Computed values

Compound & System & Method & Remark & Quadrupole coupling C_Q of ⁶⁷Zn [MHz] \\
\hline
amorphous InGaZnO4 of low density (5.53 g/cm³) & Zn atom (bonded to 4 O; to 5 O without the defect; 3.37 Å from the defect) at an O vacancy holding two H (charge 0; as two H on metals; the missing O was bonded to 1 Ga and 2 Zn; nearest metals Zn at 1.7 Å, Ga at 2.2 Å, Zn at 2.6 Å, Zn at 3.3 Å and Ga at 3.7 Å) & HSE06 on r2SCAN geometries & such values missed their lab check; a learned potential made the glass; includes a lasting rearrangement of the glass & -23.4 \\